First-principles data

Compound & Symmetry & Case & Method & Remark & Result & experiment \\
\hline
Si2CGe & Pmc21, #26 & (110) facet, slab thickness = 6.0 Å & PBE+D3 & doubtful: it includes the strain energy of another functional's geometry & surface energy γ 1.07 J m-2 & - \\
cubic SnBaO3 & Pm-3m, #221 & F substitutional on O (FO), site fraction 1/24 & LAK & doubtful: it includes the strain energy of another functional's geometry & substitutional energy -0.19 eV & - \\
wurtzite BeO & - & (11-20) facet, slab thickness = 8.1 Å & SCAN & - & electron affinity 0.97 eV & BeO (P63mc): electron affinity 1.5 eV \\
Pb5S4Se & R-3m, #166 & (11-20) facet, slab thickness = 4.2 Å & PBE & doubtful: it includes the strain energy of another functional's geometry & surface energy γ 0.22 J m-2 & - \\
NiFe & R-3m & (10-10) surface, 5.0 Å film & LDA & - & magnetic moment 1.72 μB/atom & - \\
SnZrS2Se2 & Pm, #6 & neutral S on the Se site (SSe) (next to 2 Sn and 1 Zr), 24-atom simulation cell, with respect to the elemental phases & LDA & - & formation energy -0.33 eV & - \\
ThSbSe & P4/nmm & neutral Sb vacancy, 24-atom cell, from the pure elements & r²SCAN+SOC & doubtful: it includes the strain energy of another functional's geometry & formation energy 0.85 eV & - \\
SnSeTe & - & As substitutional on Se (AsSe) in a sheet, x_As = 14.3% & PBEsol & doubtful & work function 4.97 eV & - \\
PdRbCsCl6 & F-43m, #216 & - & PET-MAD-S 1.6 (machine-learned potential) & - & incompressibility 12 GPa & - \\
MnP-type NiSi & Pnma, #62 & (001) facet, slab thickness = 8.4 Å & WC & doubtful: it includes the strain energy of another functional's geometry & surface energy γ 2.23 J m-2 & - \\
Mo2TiHf5N4 & C2, #5 & - & optB88-vdW & - & average DOS within approximately ±0.4 eV of the Fermi level 0.566 states/eV per atom & - \\
Cs2InAlBr2Cl4 & I4/mmm & - & PBE & - & average volume per atom 33.9 Å3/atom & - \\
MgAgAs-type PbAuY & - & (110) facet, slab thickness = 7.1 Å & PBE & - & average DOS within approximately ±0.2 eV of the Fermi level 0.942 states/eV per atom & - \\
GaAuO2 & P63/mmc, #194 & - & PW91 & doubtful & average DOS within approximately ±0.4 eV of the Fermi level 0.061 states/eV per atom & - \\
SnMn6YSi3Ge2 & P-6m2, #187 & - & PBE & - & formation energy from the elements -0.31 eV/atom & - \\
Cu3CdO4 & P3m1, #156 & neutral O monovacancy (VO) (site 3 of 4), periodic cell with 32 atoms & PBE+D3(BJ) & - & average DOS within approximately ±0.4 eV of the Fermi level 0.821 states/eV per atom & - \\